Computed values

formula & symmetry & case & method & remark & result \\
\hline
C₂₄H₁₆F₄I₂N₂ & P-1, triclinic & uniaxial strain ∥ [010]: +1.2% & vdW-DF-cx & doubtful & orientationally averaged effective hole mass (harmonic average) 3.944 m_0 \\
Lu3CuO6 & P-1 & - & r²SCAN & doubtful & orientationally averaged effective hole mass (harmonic average) 1.306 m_0 \\
C₈H₄P₂ & P2₁/c, monoclinic & - & rVV10 & doubtful: it relaxed to a cell whose proportions differ from the given one's by over 8% & orientationally averaged effective hole mass (harmonic average) 1.373 m_0 \\
C₁₆H₄F₁₀N₄ & P-1, triclinic & at a pressure of 4 GPa & rev-vdW-DF2 & doubtful & orientationally averaged effective hole mass (harmonic average) 2.219 m_0 \\
RbZnInCl6 & P312 & - & PBEsol+D3 & doubtful & orientationally averaged effective hole mass (harmonic average) 3.284 m_0 \\
Al₃InP₃Sb & Pmm2, orthorhombic & ε = +2% along [001], all other strain components zero & rev-vdW-DF2 & doubtful & orientationally averaged effective hole mass (harmonic average) 0.233 m_0 \\
TaHfScO₆ & P-31c, trigonal & - & r²SCAN & - & orientationally averaged effective hole mass (harmonic average) 1.159 m_0; G_VRH 94.05 GPa; Young's modulus (Voigt–Reuss–Hill average) 240.9 GPa; elastic constant C11 370.0 GPa; elastic constant C12 166.5 GPa \\
C3H5ClN2Se & P21/c & - & r2SCAN+D3(BJ) & doubtful & orientationally averaged effective hole mass (harmonic average) 3.540 m_0 \\
BiGa₂Ir₄Nb₄Sb & I-4, tetragonal & [110]–[001] shear strain: +6.75% & HSE & doubtful & orientationally averaged effective hole mass (harmonic average) 0.529 m_0 \\
rhombohedral MoLu₆O₁₂ & - & uniaxial strain ∥ [0001]: -3% & r²SCAN & - & orientationally averaged effective hole mass (harmonic average) 2.131 m_0; energy relative to the unstrained structure 9.971 meV per atom; σ_uniaxial (tensile > 0) -7.902 GPa \\
Tl₂GeSe₃ & P-1, triclinic & ε_biax = -1.5% in the (001) plane & r²SCAN & - & orientationally averaged effective hole mass (harmonic average) 0.846 m_0; energy relative to the unstrained structure 1.639 meV per atom; average in-plane normal stress (+ tensile, − compressive) -0.501 GPa \\
C₂H₆Cd & P2₁/c, monoclinic & using the C₂H₆Zn cell parameters & HSE06+D3(BJ) & doubtful & orientationally averaged effective hole mass (harmonic average) 1.759 m_0 \\
PdS6Br2 & P-1 & - & LDA & - & orientationally averaged effective hole mass (harmonic average) 1.208 m_0 \\
Pb₃Cl₄Br₂ & P-3m1, trigonal & - & LDA (VWN) & doubtful & orientationally averaged effective hole mass (harmonic average) 2.166 m_0 \\
Cd₂Be₂Se₃Te & C2, monoclinic & - & r²SCAN & - & orientationally averaged effective hole mass (harmonic average) 0.307 m_0; G_VRH 28.06 GPa; Young's modulus (Voigt–Reuss–Hill average) 72.82 GPa; Voigt-Reuss-Hill Poisson ratio ν_VRH 0.298; v_L (polycrystal) 4.274 km/s \\
C₁₀H₈Br₂Cl₂N₂Pd & P-1, triclinic & at a pressure of 2 GPa & vdW-DF-C09 & doubtful & orientationally averaged effective hole mass (harmonic average) 3.079 m_0 \\
CuOI & Pna21 & - & HSE06+D3(BJ) & doubtful: the gap is so narrow that the bands may be inverted & orientationally averaged effective hole mass (harmonic average) 0.763 m_0 \\
In2Ga3Al3P8 & P3m1 & - & r²SCAN & - & orientationally averaged effective hole mass (harmonic average) 0.354 m_0 \\
C₂H₅N₁₁O₂ & P-1, triclinic & at a pressure of 3 GPa & r2SCAN+D3(BJ) & doubtful & orientationally averaged effective hole mass (harmonic average) 9.317 m_0 \\
Li₂GeTe₃ & P1, triclinic & - & r²SCAN & - & orientationally averaged effective hole mass (harmonic average) 1.041 m_0; G_VRH 8.41 GPa; Young's modulus (Voigt–Reuss–Hill average) 21.73 GPa; highest Gamma-point phonon wavenumber of the calculated cell 336.2 cm⁻¹; energy per atom referenced to the Imm2 atomic arrangement 33.18 meV per atom; Voigt-Reuss-Hill Poisson ratio ν_VRH 0.292 \\
YbTlO₂ & R-3m, rhombohedral & - & GGA-PBEsol & doubtful & orientationally averaged effective hole mass (harmonic average) 0.535 m_0 \\
NaSbO₃ & Cmcm, orthorhombic & uniaxial strain ∥ [010]: -2% & LAK & - & orientationally averaged effective hole mass (harmonic average) 1.413 m_0 \\
Y6WO12 & R-3 & +1% uniaxial strain along [0001] & TASK & doubtful & orientationally averaged effective hole mass (harmonic average) 2.229 m_0 \\
C8H12 & C2/c & at 2 GPa & r2SCAN+D3(BJ) & - & orientationally averaged effective hole mass (harmonic average) 4.384 m_0 \\
TiSnO₄ & Cc, monoclinic & - & GGA-PBEsol & doubtful & orientationally averaged effective hole mass (harmonic average) 4.433 m_0 \\
catangasite (Ca₃Ga₃Si₂TaO₁₄) & - & - & GGA-PBEsol & doubtful & orientationally averaged effective hole mass (harmonic average) 3.455 m_0 \\
Zn₇PbO₈ & P3m1, trigonal & - & GGA-PBEsol & - & orientationally averaged effective hole mass (harmonic average) 2.315 m_0 \\
AlGaY₂N₄ & C2/m, monoclinic & uniaxial strain ∥ [010]: +0.5% & GGA-PBEsol & - & orientationally averaged effective hole mass (harmonic average) 0.520 m_0; energy relative to the unstrained structure 0.131 meV per atom; σ_uniaxial (tensile > 0) 0.770 GPa \\
beta-cristobalite SiO2 & I-42d & -1.2% biaxial strain in the (100) plane & optB88-vdW & - & orientationally averaged effective hole mass (harmonic average) 3.095 m_0 \\
ZrAl₂BaO₆ & P2₁/c, monoclinic & at a pressure of 10 GPa & GGA-PBEsol & - & orientationally averaged effective hole mass (harmonic average) 1.420 m_0 \\
Mg2MoO5 & Cmcm & at 5 GPa & GGA-PBEsol & - & orientationally averaged effective hole mass (harmonic average) 1.644 m_0 \\
Pd₂BaS₄ & P2₁/m, monoclinic & ε_biax = -0.8% in the (001) plane & GGA-PBEsol & doubtful & orientationally averaged effective hole mass (harmonic average) 1.174 m_0 \\